First-principles data

formula; space group; system; theory; remark; result
SnZn3O; Pm-3m; -; DFT (r2SCAN); -; electronic density of states near the Fermi level (within about 0.2 eV) 0.347 states/eV per atom
BiIn; P-6m2; +2% strain applied along the [0001] axis; DFT-LDA; doubtful: the k-mesh, or the interpolation on it, may be too coarse; electronic density of states near the Fermi level (within about 0.2 eV) 0.545 states/eV per atom
InAgS2; P3m1; in the unit cell of AgInSe2; WC; doubtful: the average over energy may be far from the value at the Fermi level itself, and can even change the other way; electronic density of states near the Fermi level (within about 0.2 eV) 0.207 states/eV per atom
Co2BaSi; P63/mmc; (0001) plane strained biaxially by -1.2%; hybrid DFT (HSE06); -; "electronic density of states near the Fermi level (within about 0.2 eV) 0.242 states/eV per atom; electron spin polarization in an energy window around EF -14.30 %; largest local spin magnetic moment μ_spin 1.832 μ_B"
Ti4AgAl5; P4/mmm; +0.8% uniaxial strain along [001]; DFT (r2SCAN); -; "electronic density of states near the Fermi level (within about 0.2 eV) 0.652 states/eV per atom; strain-induced change in total energy 0.328 meV atom⁻¹; σ (uniaxial, tension positive) 0.890 GPa"
Al2Y6CN; P4/mmm; -; hybrid DFT (HSE06); -; electronic density of states near the Fermi level (within about 0.2 eV) 0.234 states/eV per atom
Al3Co2Mn; P4/mmm; -; PBEsol+SOC; -; "electronic density of states near the Fermi level (within about 0.2 eV) 0.500 states/eV per atom; largest local spin magnetic moment μ_spin 1.943 μ_B; maximum absolute m_orb over all atomic sites 0.035 μ_B"
Sn3Ge2Si3; P3m1; under 3 GPa; r²SCAN+rVV10; -; electronic density of states near the Fermi level (within about 0.2 eV) 0.155 states/eV per atom
SiGe; I-4m2; -; AM05; -; "electronic density of states near the Fermi level (within about 0.2 eV) 0.361 states/eV per atom; mean magnitude of the group velocity on the Fermi surface 13.08 10⁵ m/s"
Zr4Ti2BSb2; Amm2; +2% biaxial strain in the (100) plane, other dimensions held; DFT (r2SCAN); -; "electronic density of states near the Fermi level (within about 0.2 eV) 0.383 states/eV per atom; strain-induced change in total energy 13.96 meV atom⁻¹; ⟨σ∥⟩ (tension positive) 5.527 GPa"
Zr3MoSe6; R-3; -; DFT (r2SCAN); -; "electronic density of states near the Fermi level (within about 0.2 eV) 0.437 states/eV per atom; electron spin polarization in an energy window around EF 5.16 %; largest local spin magnetic moment μ_spin 1.647 μ_B"
Al4NiCoRh2; P4/mmm; -; DFT (r2SCAN); -; electronic density of states near the Fermi level (within about 0.2 eV) 0.392 states/eV per atom
AgLaCa; I4mm; in the unit cell of CaLaZn; WC; -; "electronic density of states near the Fermi level (within about 0.2 eV) 1.240 states/eV per atom; mean magnitude of the group velocity on the Fermi surface 2.953 10⁵ m/s"
TiZrHfTe6; Cm; +2% strain along [010], no Poisson relaxation; rev-vdW-DF2; -; "electronic density of states near the Fermi level (within about 0.2 eV) 0.372 states/eV per atom; strain-induced change in total energy 2.510 meV atom⁻¹; σ (uniaxial, tension positive) 1.446 GPa"
CrZn3; I4/mmm; -; DFT (PBEsol); -; "electronic density of states near the Fermi level (within about 0.2 eV) 0.462 states/eV per atom; electron spin polarization in an energy window around EF -9.33 %; modulus of rigidity (Hill average) 60.97 GPa; isotropic Young's modulus in the Voigt–Reuss–Hill (VRH) scheme 153.7 GPa; C11 165.0 GPa; C12 75.82 GPa"
SiIn; I-4m2; -; DFT (PBEsol); -; "electronic density of states near the Fermi level (within about 0.2 eV) 0.476 states/eV per atom; mean magnitude of the group velocity on the Fermi surface 10.44 10⁵ m/s"
L12-ordered Cu3Ag; -; -; HSE12s; doubtful: the k-mesh, or the interpolation on it, may be too coarse; "electronic density of states near the Fermi level (within about 0.2 eV) 0.284 states/eV per atom; mean magnitude of the group velocity on the Fermi surface 11.26 10⁵ m/s"
AuTa2; C2/m; in the unit cell of V2Au; r²SCAN-L; -; electronic density of states near the Fermi level (within about 0.2 eV) 0.720 states/eV per atom
BaPt2Sb2; I4/mmm; -; SG4; -; electronic density of states near the Fermi level (within about 0.2 eV) 0.444 states/eV per atom
Rh4NiCu; P3m1; -2.4% uniaxial strain along [0001], other dimensions held; SCAN+rVV10; -; "electronic density of states near the Fermi level (within about 0.2 eV) 1.172 states/eV per atom; electron spin polarization in an energy window around EF -2.73 %; largest local spin magnetic moment μ_spin 0.963 μ_B"
InCu2AgPd2; P-6m2; -; LDA+SOC; -; electronic density of states near the Fermi level (within about 0.2 eV) 0.362 states/eV per atom
AlV2C; R3m; -; EV93; -; "electronic density of states near the Fermi level (within about 0.2 eV) 0.542 states/eV per atom; mean magnitude of the group velocity on the Fermi surface 3.199 10⁵ m/s"
YInPo2; R-3m; -; hybrid DFT (HSE06); -; electronic density of states near the Fermi level (within about 0.2 eV) 0.058 states/eV per atom
NiRhMnHf; F-43m; -; DFT (r2SCAN); -; "electronic density of states near the Fermi level (within about 0.2 eV) 0.718 states/eV per atom; mean magnitude of the group velocity on the Fermi surface 4.362 10⁵ m/s; electron spin polarization in an energy window around EF -12.35 %; largest local spin magnetic moment μ_spin 4.037 μ_B"